Compound  Symmetry  System  Method  Remark  Result
C  -  ultrathin sheet, +1% in-plane uniaxial strain perpendicular to the shortest lattice vector, other dimensions fixed  DFT-PBE  doubtful: the k-mesh, or the interpolation on it, may be too coarse  mean nearest-neighbour (NN) spacing 1.427 Å; minimum first-shell distance around C 1.427 Å; d_max from C to its first coordination shell 1.439 Å
MnFeTe2  -  ultrathin sheet, uniaxial strain εyy = -1%, y in-plane and ⊥ shortest lattice vector  DFT-PBEsol  -  mean nearest-neighbour (NN) spacing 2.543 Å; thickness between the outermost atoms 3.625 Å; minimum first-shell distance around Fe 2.539 Å; d_max from Fe to its first coordination shell 2.555 Å; in-plane transverse strain 0.890 %
TiWCu2  Pmm2  at the lattice parameters of TiTaCu2  DFT-PBE  -  mean nearest-neighbour (NN) spacing 2.702 Å; W-site bond length averaged over the 12 nearest neighbours 2.766 Å
Rb2MnTe2  Ibam  -2.25% biaxial strain in the (001) plane, other dimensions held  DFT-PBEsol  -  mean nearest-neighbour (NN) spacing 3.047 Å; minimum first-shell distance around Te 2.705 Å; d_max from Te to its first coordination shell 2.705 Å